First-principles data

Sr6MnO8 (space group No. 225) by r2SCAN+U and HSE06 → maximum polar-mode LO frequency ωLO 525 cm⁻¹
KAs4O6Br (space group No. 191) by r2SCAN+rVV10 → average second-order on-site IFC of K atoms 20 N/m, average second-order on-site IFC of As atoms 377 N/m, average second-order on-site IFC of O atoms 242 N/m, average second-order on-site IFC of Br atoms 24 N/m
CaPdSi (space group No. 14) by r²SCAN → one-dimensional rms displacement of Ca atoms at 298 K 0.098 angstrom, one-dimensional rms displacement of Pd atoms at 298 K 0.094 angstrom, one-dimensional rms displacement of Si atoms at 298 K 0.096 angstrom
AgCu2VSe4 (space group No. 111) by r²SCAN (remark: signs depend on the cell's orientation) → electro-optical coefficient r63 -0.25 pm/V, electro-optical coefficient r41 -0.08 pm/V
MgZnO2 (space group No. 33) by r²SCAN (remark: signs depend on the cell's orientation) → second harmonic generation (SHG) coefficient d33 5.63 pm/V, second harmonic generation (SHG) coefficient d31 -1.70 pm/V, second harmonic generation (SHG) coefficient d32 -1.70 pm/V
Cd4TeSe3 (space group No. 215) by r²SCAN → large-polaron binding energy for holes 22 meV, Fröhlich polaron binding energy Ep (electron) 8 meV
Ba5SrS6 (space group C2/m) by r2SCAN+rVV10 → maximum phonon frequency 265 cm⁻¹, highest LO phonon frequency at Γ 265 cm⁻¹, ⟨ωph⟩ 137 cm⁻¹, equivalent Debye temperature for the first phonon frequency moment 263 K, width of the widest forbidden frequency range between phonon bands 7 cm⁻¹, zero-point vibrational energy 25.5 meV per atom
Bi4Ru6O19 (space group No. 1) by r²SCAN → E_f -1.14 eV/atom
K6Na3AlSb4 (space group No. 194) by r2SCAN+rVV10 → average frequency weighted by the K partial VDOS 102 cm⁻¹, average frequency weighted by the Na partial VDOS 131 cm⁻¹, average frequency weighted by the Al partial VDOS 259 cm⁻¹, average frequency weighted by the Sb partial VDOS 82 cm⁻¹
Pb3ZrTi2O9 (space group No. 8) by r²SCAN (remark: signs depend on the cell's orientation) → electro-optical coefficient r13 -27.8 pm/V, electro-optical coefficient r62 23.1 pm/V, electro-optical coefficient r33 20.2 pm/V, electro-optical coefficient r11 17.4 pm/V, electro-optical coefficient r53 17.3 pm/V, electro-optical coefficient r42 12.9 pm/V
MgZrPt2Sb2 (space group I-42d), at 600 K by r²SCAN → frequency ω at which the normalized cumulative κL reaches 50% 46 cm⁻¹, frequency ω at which the normalized cumulative κL reaches 90% 88 cm⁻¹
Cs4TeSe (space group No. 123) by r2SCAN+rVV10 → one-dimensional rms displacement of Cs atoms at 0 K 0.054 angstrom, one-dimensional rms displacement of Te atoms at 0 K 0.051 angstrom, one-dimensional rms displacement of Se atoms at 0 K 0.056 angstrom
samarium oxybromide (SmOBr) (space group No. 129), conduction electrons by r2SCAN + spin-orbit coupling → Seebeck coefficient S at T = 600 K and doping concentration 1e+18 cm⁻³ -670 uV/K, Seebeck coefficient S at T = 600 K and doping concentration 1e+19 cm⁻³ -474 uV/K, Seebeck coefficient S at T = 600 K and doping concentration 1e+20 cm⁻³ -295 uV/K, Seebeck coefficient S at T = 600 K and doping concentration 1e+21 cm⁻³ -157 uV/K
Mo(PO4)F (space group No. 12) by r2SCAN+U and HSE06 → high-frequency relative permittivity 3.35, lattice contribution to the static dielectric constant 4.88, index of refraction 1.83, refractive index anisotropy (Δn) 0.223, electronic zero-frequency reflectivity R(0) 0.086, electronic contribution to the polarizability 9.62 Å³ per formula unit
AlF3 (space group P4/nmm), at 600 K by r²SCAN → median phonon mean free path for heat conduction 3.3 nm, median vg of heat-carrying phonons 3.3 km s⁻¹, thermal-conductivity-weighted median phonon lifetime 0.92 ps
Ba4Hf3S10 (space group I4/mmm), electrons by HSE06 + spin-orbit coupling → Seebeck coefficient S at T = 900 K and doping concentration 1e+18 cm⁻³ -543 uV/K, Seebeck coefficient S at T = 900 K and doping concentration 1e+19 cm⁻³ -345 uV/K, Seebeck coefficient S at T = 900 K and doping concentration 1e+20 cm⁻³ -157 uV/K
YScO2Te (space group No. 11) by HSE06 → high-frequency relative permittivity 5.90, index of refraction 2.43, refractive index anisotropy (Δn) 0.231, electronic zero-frequency reflectivity R(0) 0.174, electronic contribution to the polarizability 13.9 Å³ per formula unit
chalcopyrite BeGeN2, p-type carriers by r2SCAN + spin-orbit coupling → Seebeck coefficient S at T = 600 K and doping concentration 1e+18 cm⁻³ 718 uV/K, Seebeck coefficient S at T = 600 K and doping concentration 1e+19 cm⁻³ 520 uV/K, Seebeck coefficient S at T = 600 K and doping concentration 1e+20 cm⁻³ 325 uV/K, Seebeck coefficient S at T = 600 K and doping concentration 1e+21 cm⁻³ 147 uV/K
AgPSe3F6 (space group No. 12), p-type carriers by HSE06 + spin-orbit coupling → Seebeck coefficient S at T = 300 K and doping concentration 1e+18 cm⁻³ 634 uV/K, Seebeck coefficient S at T = 300 K and doping concentration 1e+19 cm⁻³ 437 uV/K, Seebeck coefficient S at T = 300 K and doping concentration 1e+20 cm⁻³ 246 uV/K, Seebeck coefficient S at T = 300 K and doping concentration 1e+21 cm⁻³ 87 uV/K
LuTa3O9 (space group No. 11) by r²SCAN → average ion-clamped dielectric constant 4.91
Ga2TeS4 (space group I4/m), at 600 K by r2SCAN+rVV10 → κ_lat (a axis) 2.7 W m⁻¹ K⁻¹, b-axis lattice thermal conductivity 2.7 W m⁻¹ K⁻¹, κL along c 3.9 W m⁻¹ K⁻¹
CdBeTe2 (space group No. 26) by r2SCAN and r2SCAN+rVV10 → static dielectric constant 9.6
LiH (space group Fm-3m) by r²SCAN → one-dimensional rms displacement of Li atoms at 298 K 0.117 angstrom, one-dimensional rms displacement of H atoms at 298 K 0.149 angstrom
Rb2AgAsS4 (space group No. 2), p-type carriers by HSE06 + spin-orbit coupling → peak relaxation-time-normalized power factor at 300 K 9.9 ×10¹⁰ W/(m K² s), peak relaxation-time-normalized power factor at 600 K 16 ×10¹⁰ W/(m K² s), peak relaxation-time-normalized power factor at 900 K 18 ×10¹⁰ W/(m K² s)